Simulation summary

In the lab, bulk Bi2CuO4 (phase not stated) shows a band gap of 1.5 eV (photocathode material). With HSE06, we obtain for the (1 0 0) surface plane of bismuth cuprate (Bi2CuO4) (space group I4/mmm) (film 3.9 angstroms in thickness) a calculated VBM–CBM gap of 0.00 eV.

Calculations on a neutral Sc vacancy (8-fold site) in Sc4IrPt2Zn (space group R-3m) (32-atom cell, from the pure elements) with PBEsol yield a defect formation energy of 1.84 eV.